* reaction Mo(N(CH3)2)(NH)* → Mo(HN(CH3)2)N* on Mo/N-terminated β-Mo2N(001): harmonic transition-state theory on r2SCAN+rVV10//rev-vdW-DF2 (remark: the same calculation in rev-vdW-DF2 missed its lab check on barriers; the program warned about an electronic state) log10 of the backward rate constant in s⁻¹ (300 °C) 0.6
* C2 on the (110) surface of molybdenum precovered with 14.3 oxygen atoms per nm², lateral cell area: 1.12 nm²: r2SCAN+rVV10//rev-vdW-DF2 (remark: the same calculation in rev-vdW-DF2 missed its lab check on clean surfaces; the surface itself rearranges; the layer rearranges into a higher form than its reference, and a lower one may exist; an adsorbed atom has sunk below the surface; the search may have missed a lower arrangement of the layer) formation energy (against CH4(g) and H2(g)) 5.25 eV, change in adsorption energy from the clean surface (positive if weaker) 3.48 eV
* HfO$_2$:(Y,Ta) in the polar Pca2₁ phase, on 3.12% and 3.12% of cation sites respectively, stress-free, one Hf$_{30}$YTaO$_{64}$ SQS, monodomain, 1 = long axis, 3 = polarization direction with fluorite as the nonpolar reference: DFT-LDA (remark: not checked against measurements) elastic constant C11 424 GPa, elastic constant C22 415 GPa, elastic constant C33 397 GPa, elastic constant C23 140 GPa, elastic constant C13 134 GPa, elastic constant C12 171 GPa
* Si, Al–vacancy pair (V$_{\mathrm{Si}}$–Al$_{\mathrm{Si}}$), charge 0, spin 1/2, about C2h symmetry, nucleus: Si with 3 Si at 2.36 to 2.40 Å and 1 Al at 2.77 Å, with the most spin, mean of 2 alike: PBEsol on HSE06 geometries (remark: sensitive to the k-mesh; the isotropic part lacks core polarization) isotropic ²⁹Si hyperfine coupling a -128 MHz, axial ²⁹Si hyperfine coupling b (A∥ = a + 2b) -14.4 MHz
* Ir(111): Ir(CH$_3$NC(CH$_3$)NCH$_2$)(CO)$_2$* -> Ir(CO)$_2$* + CH$_3$NC(CH$_3$)NCH$_2$*: RPBE//rev-vdW-DF2 activation barrier from the adsorbed reactant 0.25 eV
* bare W(110), Hf(NO3)4 adsorbed on a full inhibitor layer of (dimethylamino)trimethylsilane (bound by SiMe3(NMe2) → SiC5H14N* + ½ H2; 2.0 per nm²), 1.48 nm² cell: r2SCAN+rVV10 (remark: the adsorbed precursor is ionized, so this holds only at about one per cell) shortest distance from the molecule's O to an inhibitor's H 2.25 Å, height of the precursor's Hf above the undisturbed layer's top heavy atom 2.1 Å, net Bader charge of the adsorbed molecule -0.66 e
* polar orthorhombic (Pca21) Hf$_{0.5}$Zr$_{0.5}$O$_2$ with Al on 12.5% of the cation sites and F on 6.25% of the anion sites, zero stress, single Hf$_{14}$Zr$_{14}$Al$_4$O$_{60}$F$_4$ SQS, homogeneous polarization switching via Pbcm, O ions crossing the cation planes: r²SCAN (remark: not checked against measurements; a more distorted form of the stress-free polar phase is lower) switching barrier 167.8 meV per formula unit, energy of the reversed state relative to the start, with the dopants left in place 18.1 meV per formula unit, spontaneous polarization (half the charge switched along c) 83.3 μC/cm²
* 4H-SiC/SiO$_2$ heterostructure formed on the polar faces, added C atom (bonded to 1 H at 1.10 Å, 1 O at 1.47 Å and 2 Si at 1.84 to 1.97 Å; 1.0 Å into the amorphous SiO2 from the interface at the Si face (0001) of 4H-SiC) at interstitial C (charge 0; 1.0 Å into the amorphous SiO2 from the interface at the Si face (0001) of 4H-SiC) in a stack: HSE06 ΔSCF (remark: atoms' shifts narrowly missed their lab check; one small model of the interface; a bond of the stack has broken; includes this model's interface dipole) core-level C 1s binding-energy shift (relative to the mean line inside the 4H-SiC without the defect) 1.63 eV
* Ru(NH$_3$)$_4$(OH)(H$_2$O)²⁺ (aq), octahedral, S = 1/2: B3LYP-D4/C-PCM with 12 explicit outer waters mean bond length from Ru to ammonia 2.115 Å, mean bond length from Ru to hydroxide 1.996 Å, mean bond length from Ru to water 2.125 Å, number of hydrogen bonds donated to the outer waters 8, number of hydrogen bonds accepted from the outer waters 2
* orthorhombic TiAl$_2$ (Cmmm), jump of one matrix aluminum atom into an adjacent vacant aluminum site, initial site Al 2d, final site Al 4j, 2.86 Å apart, fractional Δr = (0.5, -0.17, 0), lattice parameter a smaller than b: r2SCAN + a wind-force scattering model (remark: this method missed its lab check; the scattering model may not suit this case; its sign is often wrong in transition metals) electron-wind coefficient K, the wind's effective charge times the resistivity (negative if pushed along the electron flow) (current along the jump) -54 μΩ cm, electron-wind coefficient K, the wind's effective charge times the resistivity (negative if pushed along the electron flow) (current along a) 18 μΩ cm, electron-wind coefficient K, the wind's effective charge times the resistivity (negative if pushed along the electron flow) (current along b) -117 μΩ cm
* isolated neutral K–Kr atom pair, lowest electronic state found, head-on collision, vs. center-of-mass energy: scalar-relativistic Hartree-Fock (remark: not checked against measurements) distance of closest approach (at 1 eV) 2.606 Å, distance of closest approach (at 3 eV) 2.249 Å, distance of closest approach (at 10 eV) 1.866 Å, distance of closest approach (at 30 eV) 1.503 Å, distance of closest approach (at 100 eV) 1.103 Å, distance of closest approach (at 300 eV) 0.809 Å
* Ga/P co-substituted HfO$_2$ (monoclinic, P21/c) with cation fractions of 9.38% and 9.38%, respectively, zero stress, one Hf$_{26}$Ga$_3$P$_3$O$_{64}$ special quasirandom structure (SQS): r2SCAN+rVV10 mean Born effective charge of Ga 3.45 e, mean Born effective charge of Hf 5.09 e, mean Born effective charge of P 4.07 e, mean Born effective charge of O -2.42 e
* the reaction Ru(chd)* → Ru* + chd* on Al-terminated RuAl(100) precovered with 9.3 Al per nm², 1.07 nm² cell, chd: 1,3-cyclohexadiene: rev-vdW-DF2 (remark: this method puts whole depositions too far uphill) reaction energy (each species adsorbed separately) 0.78 eV
* reaction Ru(dmpd)2(g) + 14 HCOOH(g) → Ru(s) + 28 CO(g) + 25 H2(g), dmpd: 2,4-dimethylpentadienyl: CCSD(T) with measured sublimation enthalpies reaction enthalpy at 298 K 20.73 eV
* the aqueous cleavage of the Sc-O bond of Sc(OH)F(H2O)-OSc(OH)2(H2O) (a cluster model of Sc2O3) by HF with H3O⁺, 3 further explicit waters, etchant at 1 mol/L, its parts already together, a path on which the metal first binds the new group: LC-ωPBE-D3(BJ)/SMD//B3LYP-D4 (remark: this method missed its lab check; the metal has fewer neighbors than in many solids, so may react far more easily than its film; the metal may hold too few waters; ωB97M-V's barriers on metals are below measured ones; forms with a further bridge, which can be much lower, were left out) Gibbs energy barrier at 25 °C (largest rise from the reactants or any minimum reached first) 47.6 kJ/mol, log10 of the Eyring rate per bond in s⁻¹ (25 °C, 1 mol/L of preassociated etchant) 4.4
* antimony-doped silicon (Fd-3m) with a substitutional dopant concentration of 2.3×10²⁰ cm⁻³ (0.463 at.%), neutral dopants in a periodic supercell, undoped r2SCAN lattice parameters, without SOC: LAK on r2SCAN geometries (remark: not checked against measurements) Fermi level above the conduction band edge (undoped host with as many electrons in jellium) 0.115 eV